Computed values

* tetragonal InSn₂BrCl₄ (I4/mcm): r2SCAN, harmonic lowest optical phonon at Γ (negative if imaginary) by r2SCAN -20 cm⁻¹, highest phonon at Γ without the LO shift by r2SCAN 260 cm⁻¹, lowest phonon among the waves that double the cell (negative if imaginary) by r2SCAN -21 cm⁻¹, most imaginary phonon (negative, or 0 if there is none) by r2SCAN -21 cm⁻¹, top of the phonon spectrum by r2SCAN 264 cm⁻¹